DFT results

* alpha′-NaV2O5: r2SCAN+U formation enthalpy -2.42 eV/atom
* CeRu3Si2 (P6/mmm): DFT (PBE) formation enthalpy -0.66 eV/atom
* Li2SrAs2 (I4/mmm): DFT (PBE) formation enthalpy -0.85 eV/atom
* lutetium oxyfluoride (I41md): DFT (r2SCAN) formation enthalpy -3.93 eV/atom
* Ba2HfS4 (I4/mmm): r2SCAN+rVV10 formation enthalpy -2.26 eV/atom
* Cu4CrSe4 (I-42m): DFT (r2SCAN) formation enthalpy -0.29 eV/atom
* CsCu3S2 (P-3m1): HSEsol formation enthalpy -0.66 eV/atom
* technetium triiodide (Pmmn): DFT (r2SCAN) formation enthalpy -0.19 eV/atom
* Ca2HgAs2 (Cmc21): hybrid DFT (HSE06) formation enthalpy -0.96 eV/atom
* wurtzite-stannite Cu2MnGeSe4: DFT (r2SCAN) formation enthalpy -0.45 eV/atom
* Mn(ClO4)2 (R-3): r2SCAN+U formation enthalpy -0.43 eV/atom
* U3HfSb5 (P63/mcm): DFT (r2SCAN) formation enthalpy -0.71 eV/atom
* vanadium(III) oxychloride (Pmmn): r2SCAN+U+rVV10 formation enthalpy -2.10 eV/atom [observed: formation enthalpy -602.5 kJ/mol (298 K)]
* Mn3Cr4O12 (R3c): r2SCAN+U formation enthalpy -2.04 eV/atom
* GdTi3Te6 (R-3): r2SCAN+rVV10 formation enthalpy -1.01 eV/atom
* Na2MnTeO6 (R3): DFT (r2SCAN) formation enthalpy -1.75 eV/atom